Computed values

HNMe2 adsorbed on amorphous SiO2 with 4.1 Si-CH3 per nm², coverage 0.69 per nm², intact | r²SCAN+rVV10 (remark: not checked against measurements; one small patch, and a learned potential made the glass) | adsorption energy (negative if bound): -0.51 eV
CHF$_3$ on clean Si(100)-p(2×2) with buckled dimers, coverage 0.85 per nm², intact | r²SCAN+rVV10 (remark: this method missed its lab check) | adsorption energy (negative if bound): -0.27 eV
adsorbed methanol on the bare (110) surface of molybdenum, coverage 0.89 per nm², intact | rev-vdW-DF2 (remark: the same calculation in r2SCAN+rVV10 missed its lab check; at best metastable, as a reacted form is lower in r2SCAN+rVV10) | adsorption energy (negative if bound): -0.84 eV
1,3-dimethylimidazol-2-ylidene adsorbed on amorphous Al2O3 with 7.2 OH per nm², coverage 0.90 per nm², intact | rev-vdW-DF2//r²SCAN+rVV10 (remark: not checked against measurements; one small patch, and a learned potential made the glass; the surface is metastable, as it has a lower form) | adsorption energy (negative if bound): -1.80 eV
HF on an a-HfO$_2$ surface with an OH density of 6.7 nm⁻², coverage 0.84 per nm², intact | rev-vdW-DF2//r²SCAN+rVV10 (remark: not checked against measurements; partly dissociated, with a bond stretched by over 18%; one small patch, and a learned potential made the glass; at best metastable, as a reacted form is lower in r2SCAN+rVV10) | adsorption energy (negative if bound): -0.91 eV